We ran r2SCAN on Sc3Zr3IrTe2 (P-62m) and found that its nearest neighbours (Zr–Ir) is 2.68 Å, its nearest neighbours (Zr–Te) is 3.03 Å and its nearest neighbours (Sc–Te) is 3.04 Å.
When orthorhombic C$_6$H$_{10}$N$_2$O$_4$ (Ibam, orthorhombic) is calculated with r2SCAN+rVV10, the electron mass (along a) is 2.8 m_e and the electron mass (along c) is 5.8 m_e.
We ran r2SCAN on orthorhombic Pt$_3$Sb (Cmmm, orthorhombic) and found that its resistivity times mean free path along worst axis is 14.9 ×10⁻¹⁶ Ω m².
We ran r2SCAN on monoclinic Cr$_2$TiSe$_4$ (C2/m, monoclinic) and found that its elastic constant (C11) is 116 GPa, its elastic constant (C12) is 38.1 GPa, its elastic constant (C13) is 46.4 GPa, its elastic constant (C22) is 141 GPa, its elastic constant (C23) is 48.2 GPa and its elastic constant (C33) is 140 GPa.
When tetragonal Cs$_2$PbSnI$_6$ (P4/mmm, tetragonal) is calculated with r2SCAN+rVV10, the energy above hull is 46 meV/atom, the cohesive energy is 2.77 eV/atom, the density is 4.68 g/cm³ and the formation energy with spin-orbit coupling is -1.053 eV/atom.
We ran r2SCAN + spin-orbit coupling on Fe3Co4Zn (P4/mmm) and found that its magnetic anisotropy constant is -0.47 MJ/m³, its magnetic anisotropy energy is -0.038 meV per magnetic atom and its spin magnetisation is 1.88 T.
When MgPdF4 (Cmmm) is calculated with r2SCAN, the calculated band gap is 2.18 eV.
When elpasolite cesium sodium indium chloride is calculated with r2SCAN+rVV10, the electron effective mass is 0.48 m_e.
We ran r2SCAN on tetragonal Nb$_2$FePt (P4/mmm, tetragonal) and found that its magnetic moment is 0.36 μB/atom.
We ran r2SCAN+U on monoclinic Nd$_5$Mn$_2$O$_{12}$ (C2/m, monoclinic) (remark: 4f levels left out) and found that its net moment without 4f moments is 5 μB per formula unit, its magnetisation without 4f moments is 0.22 T and its spin polarisation at Fermi level percent without 4f moments is 98.
We ran r2SCAN on tetragonal VRhPt$_2$ (P4/mmm, tetragonal) (remark: metallic, and in good metals electrons carry most of the heat) and found that its bulk over shear modulus is 1.92, its longitudinal sound speed is 5.24 km/s, its transverse sound speed is 2.90 km/s, its mean sound speed is 3.24 km/s, its Debye temperature is 396 K and its minimum lattice thermal conductivity is 1.0 W/(m K).
We ran r2SCAN on AgScGeS3 (Cmcm) and found that its electron density of states mass is 0.79 m_e, its effective density of conduction states at 300 K is 1.8e+19 per cm³, its distance to the next conduction band is 1.03 eV, its hole mass is 0.58 m_e, its hole density of states mass is 0.78 m_e and its effective density of valence states at 300 K is 1.7e+19 per cm³.
We ran r2SCAN on hexagonal PaNiAs (P$\bar{6}$m2, hexagonal) and found that its field gradient Vzz (Ni) is -0.66 ×10²¹ V/m², its field gradient's asymmetry (Ni) is 0.00, its quadrupole coupling size (Ni) is 2.57 MHz, its highest NQR line (Ni) is 1.28 MHz, its field gradient Vzz (As) is -3.26 ×10²¹ V/m² and its field gradient's asymmetry (As) is 0.00.
We ran r2SCAN on orthorhombic Lu$_2$FeC$_4$ (Ibam, orthorhombic) and found that its elastic constant (C11) is 364 GPa, its elastic constant (C12) is 149 GPa, its elastic constant (C13) is 53.7 GPa, its elastic constant (C22) is 214 GPa, its elastic constant (C23) is 72.4 GPa and its elastic constant (C33) is 380 GPa.
We ran r2SCAN on tetragonal NbFe$_9$Al$_2$ (P4/mmm, tetragonal) and found that its states at the Fermi level per eV per atom of its element (Nb 4d) is 0.34, its states at the Fermi level per eV per atom of its element (Fe 3d) is 0.38 and its states at the Fermi level per eV per atom of its element (Al 3p) is 0.28.
When monoclinic FeV$_3$O$_8$ (Cm, monoclinic) is calculated with r2SCAN+U, the volume is 11.5 Å³/atom.
When triclinic Y$_6$O$_5$F$_8$ (P1, triclinic) is calculated with r2SCAN, the formation energy is -4.22 eV/atom.
We ran r2SCAN on tetragonal ZrAuGe$_2$ (I4/mmm, tetragonal) (remark: metallic, and in good metals electrons carry most of the heat) and found that its bulk over shear modulus is 2.29, its longitudinal sound speed is 4.43 km/s, its transverse sound speed is 2.33 km/s, its mean sound speed is 2.60 km/s, its Debye temperature is 295 K and its minimum lattice thermal conductivity is 0.73 W/(m K).
When Ti3AgC (Pm-3m) is calculated with r2SCAN, the electrons per atom (filled shells, Ti 3d) is 2.8, the band centre from the Fermi level (filled shells, Ti 3d) is -1.90 eV, the electrons per atom (filled shells, Ag 4d) is 9.7, the band centre from the Fermi level (filled shells, Ag 4d) is -5.04 eV, the electrons per atom (filled shells, C 2p) is 3.5 and the band centre from the Fermi level (filled shells, C 2p) is -3.59 eV.
When monoclinic Ag$_5$Br$_5$F$_2$ (C2/m, monoclinic) is calculated with HSE06, the sizes of the largest moments within atomic spheres (Ag) is 0.32 μB and the sizes of the largest moments within atomic spheres (Br) is 0.23 μB.
When rhombohedral Zr$_4$C$_2$S (R$\bar{3}$m, rhombohedral) is calculated with r2SCAN, the plasma frequency is 2.01 eV, the rms Fermi velocity is 2.53 ×10⁵ m/s, the resistivity times mean free path is 38.6 ×10⁻¹⁶ Ω m², the lowest plasma frequency is 0.88 eV, the highest plasma frequency is 2.38 eV and the resistivity times mean free path along best axis is 28.4 ×10⁻¹⁶ Ω m².
When trigonal YScS (P3m1, trigonal) is calculated with r2SCAN, the reflectance (450 nm) is 39 %, the reflectance (550 nm) is 40 %, the reflectance (633 nm) is 40 % and the reflectance (650 nm) is 39 %.
We ran r2SCAN on orthorhombic LiO$_2$ (lithium superoxide) (Pbca, orthorhombic) and found that its elastic constant (C11) is 95.4 GPa, its elastic constant (C12) is 13.0 GPa, its elastic constant (C13) is 46.9 GPa, its elastic constant (C22) is 133 GPa, its elastic constant (C23) is 32.6 GPa and its elastic constant (C33) is 107 GPa.
We ran r2SCAN on TlSr3RhO6 (R-3c) and found that its electrons per atom (filled shells, O 2p) is 5.1 and its band centre from the valence band top (filled shells, O 2p) is -3.11 eV.